reaction Ru(chd)* → Ru(cyclo[CH2CHCHCHCHCH])* + H* on Ru(10-15) precovered with 13.3 O per nm², 1.35 nm² cell, chd: 1,3-cyclohexadiene by optB88-vdW//rev-vdW-DF2 (remark: the same calculation in rev-vdW-DF2 missed its lab check on clean surfaces' barriers; the barrier may be too high, as the path starts above the reactants' lowest state; the search may have missed a lower arrangement of the layer; the barrier may be too low, as DFT didn't follow the whole path; it binds differently on the clean surface) -> transition-state destabilisation relative to the clean surface, both energies referenced to the gas (positive = less stable) 1.86 eV